Simulation summary

[r2SCAN] InGaZnO4 in the amorphous phase, Zn atom (bonded to 4 O; 3.46 Å from the defect) at an O vacancy holding one H (charge +1; as H on metal; the missing O was bonded to 1 Ga and 2 Zn; nearest metals Zn at 1.8 Å, Zn at 2.6 Å, Ga at 3.5 Å, Zn at 3.6 Å and Zn at 3.6 Å) (remark: not checked against measurements; a learned potential made the glass; includes a lasting rearrangement of the glass; without the cell's charged background, about 0.2 eV higher per unit of positive charge; with the core hole its sign may differ): initial-state Zn 1s binding-energy shift (relative to its element's mean in the defect-free film) = 0.07 eV, initial-state Zn 1s binding-energy shift (relative to the same atom without the defect) = -0.20 eV
[r2SCAN] amorphous multicomponent oxide with In, Ga and Zn cations in a mole ratio of 1:1:4, Zn atom (bonded to 4 O; 2.84 Å from the defect) at interstitial H (charge -1; as a hydroxyl; nearest metals Zn at 2.2 Å, Zn at 2.7 Å, In at 2.7 Å, Zn at 2.7 Å and Zn at 2.8 Å) (remark: not checked against measurements; a learned potential made the glass; it may ionize in a larger cell; metals trap two of the electrons, and in HSE06 such forms are almost never as stable as charge +1; without the cell's charged background, about 0.2 eV higher per unit of positive charge; with the core hole its sign may differ): initial-state Zn 1s binding-energy shift (relative to its element's mean in the defect-free film) = 0.21 eV, initial-state Zn 1s binding-energy shift (relative to the same atom without the defect) = 0.11 eV